First-principles data

Calculations on CaF₂(111) grown on YCuS₂(001) with r²SCAN+rVV10 with HSE06 band edges yield a valence offset (film less substrate) of -3.70 eV and a conduction offset (film less substrate) of 3.14 eV.

Calculations on P-3m1 CaZn2As2(0001) on P63/mmc BN(0001) with r²SCAN+rVV10 with HSE06 band edges yield a valence offset (film less substrate) of 2.49 eV and a conduction offset (film less substrate) of -1.81 eV.

Calculations on RbYS₂(0001) grown on Ge(100) with r²SCAN+rVV10 with HSE06 band edges yield a valence offset (film less substrate) of -0.552 eV and a conduction offset (film less substrate) of 2.00 eV.

Calculations on Ca₄Al₆O₁₃(100) grown on TiO₂(100) (P4₂/mnm) with r²SCAN+rVV10 with HSE06 band edges yield a valence offset (film less substrate) of 0.687 eV and a conduction offset (film less substrate) of 2.91 eV.

Calculations on Ag₂SO₄(011) grown on Ge₃N₄(101̄0) with r²SCAN+rVV10 with HSE06 band edges yield a valence offset (film less substrate) of -0.575 eV and a conduction offset (film less substrate) of -1.24 eV.

With r²SCAN+rVV10 with HSE06 band edges, we obtain for R-3m SrCN2(01-12) on Pm-3m PbTiO3(110), fit 2 a valence offset (film less substrate) of 0.0764 eV and a conduction offset (film less substrate) of 1.78 eV.

With r²SCAN+rVV10 with HSE06 band edges, we obtain for orthorhombic SrZrO₃(001) grown on ScNiSb(110) a valence offset (film less substrate) of -4.03 eV and a conduction offset (film less substrate) of 0.917 eV.

With r²SCAN+rVV10 with HSE06 band edges, we obtain for P63/mmc GaS(0001) on Imma Zn2SnO4(101) [spinel (111)] a valence offset (film less substrate) of -0.539 eV and a conduction offset (film less substrate) of -1.08 eV.